[LDA on r2SCAN+rVV10 geometries] Sc_Al–Sc_Al pair at the 180° (10-10) domain wall in wurtzite AlN, the zigzag inversion boundary IDB*, charge 0, defect at (0.333, 0.667, 0) and (-0.333, 0.333, -0.5) of the non-polar parent's cell, one defect per 93 Å² of wall (remark: not checked against measurements): defect–domain-wall binding energy (positive = attractive) = 0.174 eV, absolute difference in defect energy between the two domains = 0.001 eV
[r2SCAN+rVV10//rev-vdW-DF2] bond scission in MoO2(NH2)Br* to give MoO2Br* and NH2* on a β-Mo2N(001) slab terminated by Mo and N atoms (remark: this method puts whole depositions too far uphill): reaction energy relative to isolated adsorbed species, without coadsorbate interactions = 0.86 eV
[ωB97M-V/SMD//B3LYP-D4 with no outer waters] the aqueous half-reaction [VOF3(H2O)2] + H⁺ + e⁻ ⇌ [VF3(OH)(H2O)2] (remark: this method missed its lab check; the method's mean absolute error on like measurements is 0.49 V): standard electrode potential vs SHE = 0.94 V
[r2SCAN+rVV10] a free-standing (101) film of 4 cation layers cut from polar orthorhombic (Pca21) Hf0.5Zr0.5O2, polar axis c, Hf and Zr in alternate planes, with 1 × (OH⁻ added on the positive face and H⁺ added on the negative face) per 37 Å² cell (remark: not checked against measurements): polar displacement at the film center normalized to the bulk value (along the bulk polar direction) = 117 %, in-plane cation–anion polar displacement magnitude δ∥ at the film center = 0.243 Å, polar cation shift u⊥ w.r.t. anions (film center, toward the + face) = 0.237 Å
[ωB97M-V//ωB97X-D3(BJ)] gas-phase dissociation CoCp2⁺ → CoCp⁺ + Cp (remark: not checked against measurements; the double hybrid and the other functionals disagree): E_diss at 0 K = 4.68 eV
[GGA-PBEsol] Ce-alloyed polar Pca2₁ Hf0.5Zr0.5O2 with Ce on 6.25% of cation sites, (001) film at +1% biaxial strain, one quasi-random Hf15Zr15Ce2O64 cell (remark: not checked against measurements): a-axis lattice constant = 5.313 Å, unit-cell edge b = 5.112 Å, lattice constant c = 5.051 Å
[r²SCAN] amorphous InGaZnO4, O atom (bonded to 2 In, 1 Ga and 1 Zn; 2.61 Å from the defect) at an O vacancy holding one H (charge -1; as H on metal; the missing O was bonded to 3 In and 1 Ga; nearest metals In at 1.6 Å, In at 1.8 Å, In at 2.2 Å, Zn at 3.5 Å and Ga at 3.6 Å) (remark: not checked against measurements; a learned potential made the glass; metals trap two of the electrons, and in HSE06 such forms are almost never as stable as charge +1; without the cell's charged background, about 0.2 eV higher per unit of positive charge; with the core hole its sign may differ): initial-state O 1s core-level shift (CLS) from the mean O binding energy in the defect-free film = 0.06 eV, initial-state contribution to the O 1s binding energy shift, referenced to the same atom with no defect present = 0.01 eV
[r2SCAN+rVV10] a free-standing (110) film of 8 cation layers cut from monoclinic (P21/c) ZrO2, with 1 HF taken up on each face per 39 Å² cell (remark: not checked against measurements): average Bader charge on the cations of cation plane 1, counting inwards from the surface (mean of the two sides) = 2.66 e, average Bader charge on the cations of cation plane 2, counting inwards from the surface (mean of the two sides) = 2.68 e, average Bader charge on the cations of cation plane 3, counting inwards from the surface (mean of the two sides) = 2.67 e, average Bader charge on the cations of cation plane 4, counting inwards from the surface (mean of the two sides) = 2.67 e
[r2SCAN+rVV10] vacant Se site in free-standing monolayer 2H-MoSe2 (remark: not checked against measurements): uncharged defect formation energy with solid selenium as the reservoir = 2.87 eV, E^f(q = 0) at the Mo-rich limit = 1.84 eV, E^f(q = 0) at the Se-rich limit = 2.87 eV
[PBE0-D3(BJ)] gas-phase reaction Ga(tBu)3 + HF → Ga(tBu)2F + isobutane: absolute value of the TS imaginary frequency = 760 cm^-1, d(F-H) of the breaking bond in the transition state = 1.107 Å, d(Ga-C) of the breaking bond in the transition state = 2.225 Å, interatomic distance between carbon and hydrogen in the transition state, for the bond that forms = 1.504 Å, interatomic distance between gallium and fluorine in the transition state, for the bond that forms = 2.135 Å
[ωB97M-V//ωB97X-D3(BJ)] reaction FeH(CO)2(g) + e⁻ → Fe(CO)2⁺(g) + H(g) + 2e⁻ (remark: not checked against measurements; a ground state's spin is unsure): thermodynamic threshold energy at 0 K = 8.76 eV
[r2SCAN+rVV10] Ir(111) with a top layer of composition Ir0.75Al0.25 (remark: the added element's arrangement is assumed): workfunction = 5.37 eV
[RPBE//rev-vdW-DF2] the reaction CH2CHCH2NC* → CH2CHCHNC* + H* on Ni-terminated δ-Ni2Si(100) (axes b < a < c) (remark: not checked against measurements): reaction energy relative to isolated adsorbed species, without coadsorbate interactions = 0.46 eV
[r2SCAN+rVV10] tetragonal P42/nmc ZrO2 with Sn substituting 12.5% of the cations, stress-free, one quasi-random Zr28Sn4O64 cell (remark: this method missed its lab check; functionals disagree widely): mean static dielectric constant at fixed strain = 61.5, minimum principal static dielectric constant (clamped, constant strain) = 18.1, intermediate principal low-frequency dielectric constant at constant strain, ionic plus electronic = 63.7, maximum principal value of the clamped static dielectric tensor (constant strain) = 102.8
[HSE06 on r2SCAN geometries] a-InGaZnO (In:Ga:Zn = 1:4:1), O atom (neighbours Ga at 1.90 Å (which has 4 O), In at 2.15 Å (5 O), In at 2.15 Å (4 O), Zn at 2.21 Å (5 O); 2.62 Å from the defect) at an O vacancy (charge +1; the missing O was bonded to 1 In and 2 Ga; nearest metals In at 1.4 Å, Ga at 1.8 Å, Ga at 3.2 Å, Ga at 3.3 Å and Ga at 3.4 Å) (remark: a learned potential made the glass; this form is never the stable one in HSE06): spin-up minus spin-down s-electron count in the atomic PAW sphere = 0.005 electrons, p-projected spin density integrated over the atomic PAW sphere = 0.057 electrons
[r2SCAN+SOC + Boltzmann transport with a constant mean free path] Zr5Ni4Al (No. 83), r2SCAN structure (remark: not checked against measurements): three-axis average of the transverse orbital MR at a field-mean free path product of 100 T nm = 1.2 %, three-axis average of the transverse orbital MR at a field-mean free path product of 1000 T nm = 39 %, longitudinal orbital MR ratio [ρ(B) − ρ(0)]/ρ(0) at Bℓ = 100 T nm, three-axis mean = 0.61 %, longitudinal orbital MR ratio [ρ(B) − ρ(0)]/ρ(0) at Bℓ = 1000 T nm, three-axis mean = 15 %
[r2SCAN on HSE06 geometries] rutile SnO2, titanium dopant on a tin site, charge +1, spin 1/2, about C2v symmetry, nucleus: O with 1 Ti at 1.97 Å and 2 Sn at 2.09 Å, 2.79 Å from the atom with the most spin, mean of 4 alike: nuclear quadrupole coupling constant of ¹⁷O = 3.96 MHz, net spin within the atom's Voronoi cell = 0.037 electrons
[HSE06 (partly with r2SCAN force constants) + T-matrix and Boltzmann transport] diamond-cubic Ge (No. 227), interstitial zinc atom, neutral, 1e20 defects/cm³ (remark: the same calculation in r2SCAN missed its lab check; from a small supercell, whose images affect the defect strongly): lattice thermal conductivity at 300 K with defect scattering from force-constant changes only (defect mass neglected) = 45.9 W m-1 K-1
[rev-vdW-DF2] Mo in place of one Al atom in the top plane of the Al/Rh-terminated RhAl(110) surface: vertical offset of Mo above the highest atoms of the clean substrate = -0.04 Å, displacement Δr of Mo from its nominal lattice site = 0.04 Å, shortest d(Mo–Rh) = 2.59 Å, shortest d(Mo–Al) = 2.99 Å, Bader charge of the molybdenum atom = 0.70 e, maximal displacement magnitude among host atoms = 0.08 Å
[r2SCAN with HSE06 band edges] GaAl7N8 (Cm), interstitial Ta, an ordered alloy (remark: a lower state may be missing; such peaks were too low in GaN): peak photon energy emitted if hole capture by the +1 charge state is radiative = 1.23 eV
[r²SCAN] amorphous In-Ga-Zn oxide (In:Ga:Zn = 3:1:1), In atom (bonded to 5 O; 3.83 Å from the defect) at an O vacancy (charge 0; the missing O was bonded to 3 In and 1 Ga; nearest metals In at 2.1 Å, In at 2.1 Å, Ga at 2.2 Å, In at 2.4 Å and In at 2.6 Å) (remark: such values missed their lab check, which had only other elements; a learned potential made the glass; it may ionize in a larger cell): ¹¹⁵In nuclear quadrupole coupling constant (C_Q) = 200 MHz, quadrupolar asymmetry parameter ηQ = 0.56
[HSEsol] MgO (Fm-3m), vacancy of Mg next to interstitial H, in its lowest form at each charge (remark: not checked against measurements): Ω_rel for q = +1 with EF at the valence-band maximum = 2.3 Å³, relaxation volume of the defect with charge +1, electron chemical potential at the CBM = 12.4 Å³
[LAK on r2SCAN geometries] amorphous In-Ga-Zn oxide (In:Ga:Zn = 5:1:6), O atom (bonded to 2 In and 2 Zn at 1.94 to 2.20 Å), defect-free, quenched sample 2 (remark: such values missed their lab check; a learned potential made the glass): oxygen-17 quadrupolar coupling C_Q = -1.22 MHz
[RPBE] Σ9 (114)[1-10] symmetric tilt grain boundary in rock-salt TiN (remark: not checked against measurements): work of separation = 1.66 J/m²